DFT results

the gas-phase dissociation Ta(NMe2) → Ta + NMe2 | PBE0-D3(BJ)//ωB97X-D3(BJ) (remark: not checked against measurements; an atom's spin-orbit lowering may be too small) | BDE(0 K): 3.57 eV
oxidation of the Si-H bond in the SiGeSn cluster model Si(SiH3)(SnH3)(OH)-H by aqueous peracetic acid, microsolvated by 3 additional H2O, c(etchant) = 1 mol/L, oxidation in multiple steps | ωB97M-V/C-PCM//B3LYP-D4 (remark: this method missed its lab check; the change with temperature is unreliable) | log10 of the Eyring rate constant per bond (s⁻¹) at 80 °C and 1 M etchant: -6.6
Ga2O3 with an amorphous structure, O atom (bonded to 3 Ga; 2.47 Å from the defect) at an O vacancy holding one H (charge +1; as H on metal; the missing O was bonded to 3 Ga; nearest metals Ga at 1.7 Å, Ga at 1.8 Å, Ga at 2.4 Å, Ga at 3.0 Å and Ga at 3.1 Å) | LAK on r2SCAN geometries (remark: such values missed their lab check; a learned potential made the glass; includes a lasting rearrangement of the glass) | ¹⁷O QCC (C_Q): 5.28 MHz
Co native oxide surface model: wurtzite CoO(0001), 5.7 OH/nm², all bridging, aniline adsorbed, cell footprint 1.40 nm², gas pressure set to 10 Pa | transition-state theory on optB88-vdW//r2SCAN+rVV10 (remark: not checked against measurements; includes a rearrangement of the surface; this method nearly closes the oxide's gap) | log10(θ) at adsorption-desorption equilibrium for the intact molecule, 250 °C, reactions ignored: -0.1
dissociation of adsorbed AlH(CH3)2Cl into Al(CH3)2Cl* and H* on Al-terminated Al3Ta(110) | harmonic transition-state theory on r2SCAN+rVV10//rev-vdW-DF2 (remark: the same calculation in rev-vdW-DF2 missed its lab check on barriers) | log10(k_1/s⁻¹), forward step, T = 200 °C: 5.1 | log10(k_1/s⁻¹), forward step, T = 300 °C: 6.3 | log10(k_1/s⁻¹), forward step, T = 400 °C: 7.1 | log10 of the reverse rate constant in s⁻¹ at 300 °C, per site at unit coverages: 6.3
single gas-phase pair of neutral C and Ti atoms, lowest-energy state found, zero impact parameter, as a function of c.m. collision energy | scalar-relativistic ωB97M-V (remark: not checked against measurements) | distance of closest approach at 1000 eV: 0.3262 Å | distance of closest approach at 3000 eV: 0.1984 Å
the reaction CHCHCCH* → CHCCHC* + H* on Ru(10-15) | optB88-vdW//rev-vdW-DF2 (remark: the same calculation in rev-vdW-DF2 missed its lab check) | E_a from the adsorbed reactant: 0.37 eV
InGaZnO4 in a low-density amorphous state at 5.24 g/cm³, Zn atom (bonded to 4 O; 2.94 Å from the defect) at interstitial H (charge -1; as H on metal; nearest metals Ga at 1.6 Å, In at 2.7 Å, Ga at 2.7 Å, Ga at 2.9 Å and Zn at 2.9 Å) | HSE06 on r2SCAN geometries (remark: such values missed their lab check; a learned potential made the glass; usually not the lowest form at this charge) | ⁶⁷Zn quadrupole coupling constant (C_Q): 32.9 MHz